Simulation summary

- rhombohedral Lu3 Pt4 (space group No. 148): r2SCAN E_f -1.3 eV/atom
- orthorhombic Ba5 Ni2 Sr3 (space group No. 72): r2SCAN 5p-projected electron count per Ba site in the occupied bands 6.0, normalized first moment of the occupied Ba 5p projected density of states about EF -14.42 eV, 3d-projected electron count per Ni site in the occupied bands 9.2, normalized first moment of the occupied Ni 3d projected density of states about EF -1.38 eV
- Na3UNp2N6 (space group C2/m): r2SCAN 6d-projected electron count per U site in the occupied bands 1.9, barycentre of the filled part of the U 6d band referenced to the valence band edge Ev -3.83 eV, 5f-projected electron count per U site in the occupied bands 2.6, barycentre of the filled part of the U 5f band referenced to the valence band edge Ev -2.41 eV, 6d-projected electron count per Np site in the occupied bands 1.7, barycentre of the filled part of the Np 6d band referenced to the valence band edge Ev -3.55 eV
- trigonal C2 Ge2 Nb3 Ti1 (space group No. 156): r2SCAN shortest Ti–C bond length 2.15 Å, shortest Nb–C bond length 2.19 Å, shortest Ti–Ge bond length 2.71 Å, shortest Nb–Ge bond length 2.72 Å
- hexagonal N2 Sc3 Zn1 (space group No. 194): r2SCAN K 122 GPa
- hexagonal Bi3 Sc3 Zr2 (space group No. 193): r2SCAN L* value 71, a* (CIELAB colour) 0.00, CIE 1976 b* coordinate 3, CIELAB chroma 3
- monoclinic P2 S1 Te3 Y6 (space group No. 12): r2SCAN+rVV10 zz component of the P electric-field-gradient tensor in its principal axis system -0.16 ×10²¹ V/m², P-site field-gradient asymmetry parameter 0.64, zz component of the S electric-field-gradient tensor in its principal axis system 0.42 ×10²¹ V/m², S-site field-gradient asymmetry parameter 0.77, magnitude of the S quadrupole coupling constant 0.707 MHz, highest nuclear quadrupole resonance frequency of sulfur 0.387 MHz
- monoclinic F8 Na2 Rb1 Sn1 (space group No. 10): r2SCAN volume 16 Å^3/atom
- orthorhombic Cr1 Cu1 Ni1 O4 (space group No. 74): r2SCAN+U partial DOS of Cu 3d states at EF per eV and Cu atom 0.16, partial DOS of Ni 3d states at EF per eV and Ni atom 0.20, partial DOS of Cr 3d states at EF per eV and Cr atom 0.65, partial DOS of O 2p states at EF per eV and O atom 0.24
- ZrVCo4 (space group F-43m): r2SCAN volume-normalised absorption cross-section of a small spherical particle in water over 400–700 nm 12 μm²/μm³, volume-normalised absorption cross-section of a small spherical particle in water over 700–1350 nm 3.6 μm²/μm³
- monoclinic Fe1 Mn3 P4 (space group No. 6): r2SCAN ρ × λ (worst axis) 65.4 ×10⁻¹⁶ Ω m²
- FrCuCoS2 (space group I-4m2): r2SCAN magnetization M 0.0 μB per atom
- BaCu2S2 (space group I41/amd): r2SCAN hydrostatic pressure coefficient of the energy gap -23.5 meV/GPa, calculated dE_g/d ln V 0.95 eV, calculated dE_g^dir/d ln V 1.11 eV, K 40.5 GPa
- monoclinic Cr1 K2 S6 Sb2 (space group No. 12): r2SCAN+rVV10 calculated band gap Eg 0.0 eV
- cubic Ba2 Bi1 Ga1 O6 (space group No. 225): r2SCAN highest nuclear quadrupole resonance frequency of oxygen 2.44 MHz
- tetragonal Cu1 Ru2 Sc3 (space group No. 123): r2SCAN reflectivity (450 nm) 46 %, reflectivity (550 nm) 46 %, reflectivity (633 nm) 45 %, reflectivity (650 nm) 46 %